compound & case & theory & remark & pair binding energy for P$_{\mathrm{Si}}^{+}$ + H$_{\mathrm{i}}^{+}$ ⇌ (P$_{\mathrm{Si}}$-H$_{\mathrm{i}}$)$^{2+}$ (positive = bound) [eV] \\
\hline
zincblende Si$_{0.5}$Ge$_{0.5}$ & complex formed by silicon-site phosphorus and a hydrogen interstitial, an ordered alloy & DFT (r2SCAN) & P_Si–H_i(+2) can rearrange into a lower defect; P_Si(+1) can rearrange into a lower defect & -0.33 \\